Computed values

amorphous 42.9Al2O3–57.1TiO2 (mol%) was studied in r2SCAN+rVV10 (remark: a learned potential made the glass), where its density (d) equals 3.542 g/cm³, its Young modulus equals 145.247 GPa, its mean cationic coordination number ⟨CN⟩ equals 5.027, its mean bond distance equals 1.876 Å and its energy of formation equals -3.248 eV/atom.
Ti62Ta31Ni7 metallic glass was studied in r2SCAN (remark: a learned potential made the glass), where its density (d) equals 8.717 g/cm³, its average coordination number equals 12.377, its mean bond distance equals 2.902 Å and its energy of formation equals 0.085 eV/atom.